Calculated properties

Crystal  Symmetry  Case  Functional  Remark  Result
orthorhombic BiIn<sub>2</sub>Se<sub>4</sub>I  Pnma  Mg interstitial  the study of a defect in DD-RSH-CAM (in r2SCAN+rVV10's lattice)  -  donor level below the CBM (DD-RSH-CAM) 0.33 eV; deepest defect level from the nearest band edge (DD-RSH-CAM) 0.33 eV
orthorhombic ZnAl<sub>4</sub>S<sub>7</sub>  Pmn2<sub>1</sub>  S self-interstitial  the study of a defect in DD-RSH-CAM (on r2SCAN+rVV10's structures)  -  donor level below the CBM (DD-RSH-CAM) 3.95 eV; acceptor charge transition level (CTL) of the defect above E<sub>V</sub> in DD-RSH-CAM 2.60 eV; deepest defect level from the nearest band edge (DD-RSH-CAM) 2.60 eV
monoclinic AgZnGaTe<sub>3</sub>  Cm  substitutional In on the Zn site  a hydrogen-like model (on r2SCAN+rVV10's band mass)  a hydrogen-like estimate  donor level below the CBM (DD-RSH-CAM) 0.01 eV; deepest defect level from the nearest band edge (DD-RSH-CAM) 0.01 eV
β-Al2Te3  P21/c  S on Al's site  the study of a defect in DD-RSH-CAM (with r2SCAN+rVV10's lattice and size correction)  -  donor level below the CBM (DD-RSH-CAM) 2.18 eV; acceptor charge transition level (CTL) of the defect above E<sub>V</sub> in DD-RSH-CAM 1.00 eV; deepest defect level from the nearest band edge (DD-RSH-CAM) 1.23 eV
monoclinic Ba<sub>2</sub>Y<sub>2</sub>O<sub>5</sub>  C2/m  C interstitial  the study of a defect in DD-RSH-CAM (with r2SCAN's lattice and size correction)  -  donor level below the CBM (DD-RSH-CAM) 1.34 eV; deepest defect level from the nearest band edge (DD-RSH-CAM) 2.40 eV
trigonal dysprosium oxide (Dy<sub>2</sub>O<sub>3</sub>)  P-3m1  F interstitial  the study of a defect in DD-RSH-CAM (with r2SCAN's lattice and size correction)  4f levels left out  donor level below the CBM (DD-RSH-CAM) 4.39 eV; acceptor charge transition level (CTL) of the defect above E<sub>V</sub> in DD-RSH-CAM 2.52 eV; deepest defect level from the nearest band edge (DD-RSH-CAM) 2.52 eV
orthorhombic tetraarsenic triselenide (As<sub>4</sub>Se<sub>3</sub>)  Pnma  H interstitial  the study of a defect in DD-RSH-CAM (with r2SCAN+rVV10's lattice and size correction)  -  donor level below the CBM (DD-RSH-CAM) 1.30 eV; acceptor charge transition level (CTL) of the defect above E<sub>V</sub> in DD-RSH-CAM 1.73 eV; deepest defect level from the nearest band edge (DD-RSH-CAM) 1.26 eV; formation energy of interstitial H⁺ with the Fermi level at the valence band maximum (DD-RSH-CAM, H<sub>2</sub> gas reference) 0.45 eV
beta-arsenic telluride  -  missing As atom  the study of a defect in DD-RSH-CAM (with r2SCAN+rVV10's lattice and size correction)  -  donor level below the CBM (DD-RSH-CAM) 0.30 eV; acceptor charge transition level (CTL) of the defect above E<sub>V</sub> in DD-RSH-CAM 0.07 eV; deepest defect level from the nearest band edge (DD-RSH-CAM) 0.07 eV
monoclinic gallium oxide  -  Ga self-interstitial  a hydrogen-like model (on r2SCAN's band mass)  a hydrogen-like estimate  donor level below the CBM (DD-RSH-CAM) 0.03 eV
β-GeSe2  P21/c  interstitial Cl  the study of a defect in DD-RSH-CAM (with r2SCAN+rVV10's lattice and size correction)  -  donor level below the CBM (DD-RSH-CAM) 1.62 eV; acceptor charge transition level (CTL) of the defect above E<sub>V</sub> in DD-RSH-CAM 1.62 eV; deepest defect level from the nearest band edge (DD-RSH-CAM) 1.62 eV
rhombohedral ordered ZnSe<sub>0.25</sub>S<sub>0.75</sub>  R3m  Se self-interstitial  the study of a defect in DD-RSH-CAM (with r2SCAN's lattice and size correction)  -  donor level below the CBM (DD-RSH-CAM) 2.48 eV; acceptor charge transition level (CTL) of the defect above E<sub>V</sub> in DD-RSH-CAM 3.13 eV; deepest defect level from the nearest band edge (DD-RSH-CAM) 0.80 eV